Re4Si2Sm (P42/mnm) by r2SCAN meta-GGA → reflectance at 450 nm 53 %, reflectance at 550 nm 49 %, reflectance at 633 nm 49 %, reflectance at 650 nm 49 %
Ag4AlBa2Zn3 (P-4m2) by r2SCAN meta-GGA → reflectance at 450 nm 71 %, reflectance at 550 nm 74 %, reflectance at 633 nm 70 %, reflectance at 650 nm 69 %